Simulation summary

LDA gives Pb substituting for Sn (site 1 of 3) in Zn3Al2Sn3N8 in Pm (1 in 6) (remark: doubtful: it includes the strain energy of another functional's geometry) a substitution energy of 1.57 eV. SevenNet-l3i5 (machine-learned potential) predicts that Co on the Pd site (12-fold site) in HgPd5As in P4/mmm (1/20 substitution) has a substitution energy of 1.05 eV. HSE06+D3 gives ZrP2O6F2 in P-3m1 a lattice parameter a of 5.443 Å, a c lattice constant of 6.012 Å, a D_calc of 3.091 g cm⁻³, an average distance from each atom to its closest neighbor of 1.560 Å and an average layer-to-layer distance of 6.012 Å. r2SCAN predicts that P on the C site in zeta-Fe2N-type ditungsten carbide (1/8 substitution) has a substitution energy of 2.42 eV. HISS predicts that the (110) surface of IrCo7Ni2 in C2/m (9.8 Å film) has a net spin moment of 1.65 Bohr magnetons per atom. PBEsol predicts that neutral H at an interstitial site in Ga5ZnO8 in I-4m2 (28-atom cell, chemical potentials of the pure elements) has an E_form of 0.54 eV. HSE06 gives As on the Zn site in ZnSiO3 (zinc metasilicate) in Ibam (1/8 substitution) (remark: doubtful: it includes the strain energy of another functional's geometry) a substitution energy of 4.60 eV. optB88-vdW predicts that the (101) face of RuBaP in P4/nmm (film thickness 14.9 Å) has an electron work function of 3.33 eV.